Calculated properties

substitutional Si impurity at a lattice site 4.3 Å beneath the (111) surface of Rh by RPBE on rescaled rev-vdW-DF2 geometries (remark: the same calculation in rev-vdW-DF2 missed its lab check on pure metals) -> formation energy of substitutional Si on the Rh site (referenced to the elemental solids) -1.15 eV
gaseous SiCl3(OH)⁻, doublet, anion of: trichloro(hydroxy)silane by ωB97X-D3(BJ) -> zero-point vibrational energy 0.507 eV, lowest harmonic vibrational wavenumber 101 cm-1, largest harmonic wavenumber 3878 cm-1
lone Cu atom on a substrate-free pristine 1T-TiS2 single layer by HSE06+rVV10 on r2SCAN+rVV10 geometries (remark: the same calculation in r2SCAN+rVV10 missed its lab check) -> binding energy at the global-minimum site with respect to the free atom, positive if bound 2.84 eV, E_TS (through-sheet penetration, free atom = 0) -0.98 eV
amorphous SiO2 with 4.1 OH per nm², etch step (*O)2SiF(OH) + H2O(g) → (*O)SiF(OH)2 + *OH (H2O breaking the Si-O back bond), at a site where one Si atom starts bonded to F at 1.59, O at 1.59, O at 1.61, O at 1.63 Å, 1.45 nm² cell by r2SCAN+rVV10 (remark: one patch of a glass that a learned potential made; one site of one small amorphous model; the reference surface relaxed to a lower form; the surface is metastable, as it has a lower form) -> ΔZPE of activation from the adsorbed state -0.07 eV, ZPE correction to the transition-state energy (vs. separated reactants) 0.02 eV, zero-point energy correction to the pre-reaction adsorption energy 0.09 eV, ZPE(product) − ZPE(separated reactants) 0.06 eV